We ran optB88-vdW on a (100)-oriented surface of Pd2Ni [I4/mmm] (5.4 Å thick) and found that its density of states within about 0.2 eV of the Fermi energy is 1.561 states/eV per atom, its spin polarization near the Fermi level is -67.00 % and its largest atomic spin magnetic moment is 0.993 Bohr magnetons.
We ran HSE06 on beryllium on the boron site in SrYBS4 [P2_1/m] (1 out of 4) and found that its calculated largest energy gap near the Fermi level is 2.243 eV and its calculated energy of the lowest unoccupied state relative to the highest occupied state is 0.000 eV.
We ran rVV10 on rhenium on the molybdenum site in TiMo2TaS8 [P-6m2] (1 out of 6) (remark: doubtful) and found that its total spin moment per cell is 0.355 Bohr magnetons.
We ran vdW-DF2 on a (100)-oriented surface of MgZnO2 [Pmma] (10.6 Å thick) and found that its CBM depth below vacuum is 3.3 eV.
When tin on the antimony site (site 2 of 5) in In2Ga4PSb5 [P3m1] (20% Sn doping) is calculated with AM05, the calculated energy of the lowest unoccupied state relative to the highest occupied state is 0.000 eV.
When beryllium on the magnesium site (next to 4 Se) in Mg2Zn3SSe4 [Imm2] (1 out of 10) is calculated with HSE06, the calculated largest energy gap near the Fermi level is 2.839 eV and the calculated energy of the lowest unoccupied state relative to the highest occupied state is 2.839 eV.
When CaLaRh4In2 [P-6m2] is calculated with r2SCAN+SOC, the density of states within about 0.2 eV of the Fermi energy is 0.558 states/eV per atom.
When a (100)-oriented surface of Ba2Au2Sn [Immm] (9.5 Å thick) is calculated with r2SCAN+SOC, the vacuum work function is 2.7 eV.
When Cd3Hg2Te5 [Imm2] is calculated with PBEsol, the formation energy from the elements is -0.3 eV/atom.
When a sheet of PtSSe [P-3m1] (2 layers) is calculated with rev-vdW-DF2, the CBM depth below vacuum is 5.3 eV.
When a neutral germanium antisite on the silicon site in SnGe6Si [Amm2] (periodic cell with 32 atoms) is calculated with B3PW91, the calculated energy of the lowest unoccupied state relative to the highest occupied state is 0.143 eV.
We ran r2SCAN on cobalt on the nickel site in Sc3PdNi2 [P4/mmm] (1 out of 8) and found that its density of states within about 0.4 eV of the Fermi energy is 0.646 states/eV per atom.
When AgCu9 [P4/mmm] is calculated with MEAM (force field) (remark: without LO-TO splitting), the highest-frequency Γ mode without LO–TO splitting is 220 cm⁻¹.
When orthorhombic Ti3Sn is calculated with r2SCAN+D3(BJ), the average volume per atom is 17 Å³/atom.
When a (11-20)-oriented surface of In2AlNAs2 [P3m1] (3.9 Å thick) is calculated with r2SCAN+D3(BJ)-ATM, the specific surface energy is 0.6 J/m2.
When a neutral O vacancy (site 4 of 4) in Hf3GeO8 [P2/m] (24-atom cell, from the pure elements) is calculated with r2SCAN, the defect formation enthalpy ΔHf is 7.3 eV.
When a neutral tellurium vacancy (next to 4 Cd) in Cd3ZnSTe3 [Amm2] (periodic cell with 32 atoms) is calculated with sX-LDA, the calculated largest energy gap near the Fermi level is 1.393 eV and the calculated energy of the lowest unoccupied state relative to the highest occupied state is 1.393 eV.
When the (100) surface of IrGeP [Pmn21] (10.1 Å film) is calculated with r2SCAN, the average nearest-neighbor distance ⟨dNN⟩ is 2.341 angstrom, the film thickness t from the outermost nuclear positions is 8.764 angstrom and the shortest interatomic distance is 2.250 angstrom.
When a sheet of BiSF [P3m1] (1 layer) is calculated with mBEEF, the calculated Eg is 2.4 eV.
We ran PET-OMat-S+D3(BJ) (machine-learned potential) on a neutral P vacancy (site 3 of 3) in Ga4P3Sb [P3m1] (32-atom cell, from the pure elements) and found that its defect formation enthalpy ΔHf is 3.1 eV.
When antimony on the cadmium site (site 2 of 2) in Cd2HgZn3Se6 [P3m1] (25% Sb doping) is calculated with r2SCAN, the unit-cell edge length a is 4.123 angstrom, the lattice parameter c is 21.31 angstrom, the average distance from the dopant site to its 4 nearest neighbors is 2.922 angstrom and the relative change in volume per atom is 1.233 %.
We ran r2SCAN+rVV10 on a sheet of BiInSb2Te6 [Pm] (layer count 1) (remark: doubtful: it includes the strain energy of another functional's geometry) and found that its formation energy from the elements is -0.2 eV/atom.
We ran HSE06 on a (110)-oriented surface of Sr4Mg5La [P4/mmm] (11.5 Å thick) and found that its vacuum work function is 2.8 eV.
We ran PET-OMAD-S+D3(BJ) (machine-learned potential) on NbV3O10 [Pm] and found that its average volume per atom is 11 Å³/atom.